Computed values

Formula  Symmetry  System  Theory  Remark  Result
C12H14N4O6Cd  P-1  -  GW (G0W0@HSE06)  -  theoretical band gap 5.72 eV
GeSi13  Cm, monoclinic  -1.6% uniaxial strain parallel to [010]  PET-OMAD-S (machine-learned potential)  -  volume 20.0 Å³/atom
Gd2Au2In  P4/mbm, tetragonal  -  r²SCAN  -  elastic constant C13 67.40 GPa; elastic constant C33 114.5 GPa; elastic constant C44 45.26 GPa; largest spin moment on one atom 7.191 μB; Poisson's ratio (Hill average) 0.314; longitudinal speed of sound in a polycrystal 3.428 km/s
MoNbS4  Pmmn, orthorhombic  lattice parameters set to MoReS4 values  LDA  -  density of states within about 0.4 eV of the Fermi level 0.546 states/eV per atom
BiTaSe4  C2/m  -  BEEF-vdW  -  theoretical band gap 0.00 eV
Cd2Sn2PSb3  C2, monoclinic  (001) plane strained biaxially by -2.4%  r²SCAN  doubtful: the gap is so narrow that the bands may be crossed or inverted  theoretical smallest direct gap 0.018 eV
HfTaV2O8  C2/m  -  PBEsol  -  density of states within about 0.4 eV of the Fermi level 0.493 states/eV per atom; spin polarisation near the Fermi level 99.36 %; largest spin moment on one atom 1.427 μB
SrMg2P2O8  P-3, trigonal  -  r²SCAN  -  lattice constant a 5.231 Å; lattice constant c 7.830 Å; density 2.919 g/cm³; mean distance to the nearest neighbour 1.664 Å
Fe2NiRhGe8  Immm  -  HSE06  -  theoretical band gap 0.00 eV
Sn5SSe3Te  I4mm, tetragonal  -2% uniaxial strain parallel to [001]  HSE06  -  volume 27.6 Å³/atom
Sc3Ir2Zn  P4/mmm, tetragonal  lattice parameters set to Sc3Co2Zn values  PET-OMat-S (machine-learned potential)  -  shear modulus (Hill average) 75.41 GPa; Young's modulus (Hill average) 195.2 GPa; elastic constant C11 234.8 GPa; elastic constant C12 132.8 GPa; elastic constant C13 116.8 GPa; elastic constant C33 221.6 GPa
AgAlSiS4  I-4  -  PET-OMAD-S (machine-learned potential)  -  shear modulus (Hill average) 15.91 GPa; Young's modulus (Hill average) 42.66 GPa; elastic constant C11 62.48 GPa; elastic constant C12 26.63 GPa; elastic constant C13 41.56 GPa; elastic constant C33 61.77 GPa
MgTa2S4  Imm2, orthorhombic  at 4 gigapascals  r²SCAN  -  bulk modulus 117 GPa
montroydite (HgO)  Pnma  -1.6% biaxial strain in the (010) plane  HSE06+D3  -  theoretical smallest direct gap 3.109 eV; hole mass (harmonic mean over directions) 1.254 m_e; energy relative to the unstrained cell 2.866 meV/atom; mean in-plane stress, positive in tension -1.592 GPa
TiSiC2  P6_3mc, hexagonal  -1.5% uniaxial strain parallel to [11-20]  r²SCAN  -  volume 11.6 Å³/atom
Pd6InGe  Fmmm  -  PBEsol  -  volume 15.1 Å³/atom
InBrF  C2/m, monoclinic  -  rev-vdW-DF2  -  theoretical smallest direct gap 1.946 eV
FeCoAl2  I4_1/amd, tetragonal  -  PBEsol+DMFT  -  theoretical band gap 0.00 eV
PdCoFe4  P4/mmm, tetragonal  -  SevenNet-l3i5 (machine-learned potential)  doubtful: it relaxed to a cell whose proportions differ from the given one's by over 8%  shear modulus (Hill average) 87.81 GPa; Young's modulus (Hill average) 235.3 GPa; Poisson's ratio (Hill average) 0.340; longitudinal speed of sound in a polycrystal 6.397 km/s; transverse speed of sound in a polycrystal 3.150 km/s; elastic Debye temperature 457.9 K
MnZn2InN  P4/mmm, tetragonal  -  BLYP  -  density of states within about 0.2 eV of the Fermi level 0.454 states/eV per atom; spin polarisation near the Fermi level 3.78 %; largest spin moment on one atom 3.054 μB
In4NPAs2  P3m1, trigonal  -  PET-MAD-S 1.6 (machine-learned potential)  -  bulk modulus 69 GPa
Hf2Sn3Se10  C2/m, monoclinic  (001) plane strained biaxially by -0.75%  r2SCAN+D3(BJ)  -  theoretical band gap 0.00 eV
LaRu2Zn2C  P4/mmm  -  HSE12  -  elastic constant C33 231.7 GPa; elastic constant C44 77.36 GPa; Poisson's ratio (Hill average) 0.244; longitudinal speed of sound in a polycrystal 5.795 km/s; transverse speed of sound in a polycrystal 3.371 km/s; elastic Debye temperature 444.5 K
BaMg2La  Fm-3m  on the lattice of CaMg2La  PBEsol+SOC  -  density of states within about 0.2 eV of the Fermi level 1.050 states/eV per atom
Sn3ZrS3Se5  Cm, monoclinic  -  MACE-MPA-0+D3(BJ) (machine-learned potential)  -  shear modulus (Hill average) 17.97 GPa; Young's modulus (Hill average) 44.56 GPa; Poisson's ratio (Hill average) 0.240
In2NP  P3m1, trigonal  P3m1 ordered phase, 38% dissimilar pairs  vdW-DF3-opt2  doubtful: it includes the strain energy of another functional's geometry  energy of formation 0.05 eV/atom
C6Al2Cl10N2S4  P-1  at 6 GPa  rVV10  -  theoretical band gap 0.82 eV
Ni7GeAs2  I4/mmm  -  LDA  -  density of states within about 0.2 eV of the Fermi level 0.473 states/eV per atom
CdZn5S6  R3, rhombohedral  +4.5% uniaxial strain parallel to [11-20]  mBJ  -  hole mass (harmonic mean over directions) 0.687 m_e
Fe2Co2Cu5Au3  Cm, monoclinic  -  PBEsol  -  density of states within about 0.4 eV of the Fermi level 0.643 states/eV per atom; spin polarisation near the Fermi level -51.09 %; largest spin moment on one atom 2.777 μB
LaIrGa5  P4/mmm, tetragonal  -  PET-OMat-S (machine-learned potential)  -  shear modulus (Hill average) 51.98 GPa; Young's modulus (Hill average) 128.1 GPa; elastic constant C11 161.1 GPa; elastic constant C12 23.78 GPa; elastic constant C13 50.70 GPa; elastic constant C33 146.0 GPa
RbLiGeF6  P312, trigonal  (11-20) plane strained biaxially by +1%  PBEsol0  -  theoretical band gap 9.35 eV